Computed values

SrSb2 (space group P21/m, #11), (110) slab, 12.7 Å film; PBEsol; electron work function 4.16 eV
ZnSiP2 (space group C2, #5); PBEsol; Debye characteristic temperature from elastic data 491.6 K; vs experiment: ZnSiP2 (chalcopyrite, I-42d): Debye temperature = 445 K (calorimetric, 0 K value, low-temperature specific heat)
Nb2Co, (101) thin film, about 10 Å thick; PBEsol; electron work function 4.18 eV
TiCo2Ni3Al4 (space group P4mm, #99), zinc replacing aluminum (Zn_Al) (site 2 of 4), 25% Zn; r²SCAN; density of states N(E) averaged over approximately E_F ± 0.4 eV 0.574 states/eV per atom
beta-Y2Si2O7, rhodium replacing silicon (Rh_Si), 1 in 6; OFR2 (remark: doubtful); calculated widest gap in the density of states around E_F 0.932 eV
TiNiCuZn (space group F-43m, #216), scandium replacing titanium (Sc_Ti), 1 in 8; r²SCAN; density of states N(E) averaged over approximately E_F ± 0.4 eV 0.659 states/eV per atom
ScRu2Ga2 (space group P4/mbm), Sn substituting for Ga, 1 in 12; HSE06; substitutional energy 0.95 eV
MgHg2ZnTe4 (space group P3m1), Ag substituting for Zn, 1 in 4; PET-OMAD-S (machine-learned potential); substitutional energy 0.87 eV
VCl3 (space group C2/m); MACE-MPA-0 (machine-learned potential) (remark: doubtful: it includes the strain energy of another functional's geometry); E_f -1.38 eV per atom; vs experiment: VCl3 (R-3): formation enthalpy = -573 kJ/mol (298 K)
wurtsalt ZnZrN2, (11-20) slab, 9.8 Å film; HSE06; calculated direct band gap 3.300 eV
SrZnO2 (space group Pna21, #33), (100) slab, 9.4 Å film; vdW-DF-cx; ionization potential (IP) 3.27 eV
Cd2Hg2SeTe3 (space group Pmm2, #25), bromine replacing tellurium (Br_Te) (site 1 of 2), 1 in 12; HSE06 (remark: doubtful: it includes the strain energy of another functional's geometry); substitutional energy 0.09 eV